First-principles data

| Formula | Symmetry | Case | Theory | Remark | Result | experimental value |
|---|---|---|---|---|---|---|
| MgMn2Rh3 | P4/mmm | - | PBEsol+DMFT | - | maximum dynamically screened moment of a d shell in the paramagnetic state 3.789 μB; largest instantaneous d-electron local moment 3.923 μB | - |
| RuLaSi2 | P21/m | - | r²SCAN | - | E_f -0.88 eV per atom | - |
| Nb5Ta4 | I4/mmm | (100) face, 19.7 Å film | r²SCAN | - | WF 3.59 eV | - |
| NpSb (neptunium monoantimonide) | Fm-3m | bismuth-on-antimony substitution (Bi_Sb), 1 in 16 | PBEsol | - | length of lattice vector a 6.129 angstrom; mean distance between the dopant and its 6 nearest neighbours 3.098 angstrom; relative change in volume per atom 0.509 % | - |
| CaO2 (calcium dioxide) | C2/c | (010) face, 7.1 Å film | TM | doubtful: it includes the strain energy of another functional's geometry | E_surf 1.45 J m⁻² | - |
| Ni4ScMg3 | P4/mmm | (110) face, 10.9 Å film | r²SCAN+rVV10 | - | E_surf 1.56 J m⁻² | - |
| HfSe2 | Pca21 | - | SevenNet-l3i5+D3(BJ) (machine-learned potential) | - | E_f -1.22 eV per atom | - |
| Pt2GeSi2 | P21/m | (100) face, 11.9 Å film | rev-vdW-DF2 | doubtful: it includes the strain energy of another functional's geometry | E_surf 1.14 J m⁻² | - |
| Ta2BP | P63/mmc | (11-20) face, 5.0 Å film | vdW-DF2 | doubtful: it includes the strain energy of another functional's geometry | E_surf 2.57 J m⁻² | - |
| MoWTa2 | Fm-3m | neutral antisite tungsten on the molybdenum sublattice (W_Mo), 32-atom cell, from the pure elements | r²SCAN+SOC | - | E_form 0.19 eV | - |
| CrB-type yttrium monosilicide | - | (001) face, 17.1 Å film | HSE06 | - | calculated energy band gap 0.00 eV | bulk YSi (Cmcm): band gap = 0 eV (metallic, no gap) |
| AuO | C2/c | neutral Au vacancy (next to 4 O), 32-atom cell, O-rich | r²SCAN | - | E_form 1.64 eV | - |
| Pt6RhCo3La2 | C2/m | - | PBEsol+DMFT | not the ground state | maximum dynamically screened moment of a d shell in the paramagnetic state 1.348 μB; largest instantaneous d-electron local moment 1.805 μB; effective mass enhancement 2.816 | - |
| tetragonal strontium titanium trioxide | I4/mcm | bismuth-on-strontium substitution (Bi_Sr), 1 in 8 | BEEF-vdW | doubtful | total spin moment ms of the cell 0.321 μB; largest atomic spin magnetic moment 0.041 μB | - |
| CoScC2 | - | (100) film, about 12 Å thick, with Ir for the outermost Co | GAM | - | mean density of states in a window of roughly ±0.2 eV centred on EF 0.295 states/eV per atom | - |
| RuB2 (ruthenium diboride) | - | (100) film, about 10 Å thick | HSE06 | - | mean density of states in a window of roughly ±0.2 eV centred on EF 0.177 states/eV per atom | - |
| Cu4ScY5 | P4/mmm | neutral antisite scandium on the copper sublattice (Sc_Cu) (site 1 of 2), 40-atom cell | r²SCAN+SOC | - | mean density of states in a window of roughly ±0.4 eV centred on EF 0.945 states/eV per atom | - |
| double perovskite barium indium tantalate | - | calcium-on-barium substitution (Ca_Ba), 25% Ca | HSE06 | - | length of lattice vector a 8.221 angstrom; mean distance between the dopant and its 12 nearest neighbours 2.886 angstrom; relative change in volume per atom -2.480 % | - |
| BiInCuCo | Pmc21 | - | PBEsol | - | elastic Debye temperature θD 206.4 K | - |
| TiZrHf2N2 | Amm2 | (010) face, 3.7 Å film | LDA | - | WF 3.98 eV | - |
| Fr2Na3Br5 | C2/m | - | PBEsol | - | cell volume per atom 35.1 Å3/atom | - |
| Al2In3Sb5 | Cm | neutral antisite indium on the antimony sublattice (In_Sb) (site 3 of 3), 30-atom cell, from the pure elements | rSCAN | doubtful: it includes the strain energy of another functional's geometry | E_form 1.94 eV | - |
| Sn2Au2Sb | Cmc21 | (010) face, 12.6 Å film | HSE06 | - | mean density of states in a window of roughly ±0.2 eV centred on EF 0.367 states/eV per atom | - |
| MgHf2Ti3Ni6 | Immm | - | PBEsol | - | cell volume per atom 14.1 Å3/atom | - |